Simulation summary

| crystal | system | theory | remark | E_barrier (polarization switching) [meV per 4-atom cell] |
|---|---|---|---|---|
| SnS-type monolayer of SnGeS2 (Ge and S above, Sn and S below) | uniform polarization reversal at fixed lattice | PBEsol | not checked against measurements | 76.16 |
| monolayer PbSnSSe in the SnS structure (Sn, Se above, Pb, S below) | uniform polarization reversal at fixed lattice | r2SCAN+rVV10 | not checked against measurements | 4.42 |
| an SnS-type monolayer of SiGeSe2 (Si and Se above, Ge and Se below) | uniform polarization reversal at fixed lattice | LDA | not checked against measurements | 38.35 |
| an SnS-type monolayer of PbSnS2 (Sn and S above, Pb and S below) | uniform polarization reversal at fixed lattice | LDA | not checked against measurements | 1.00 |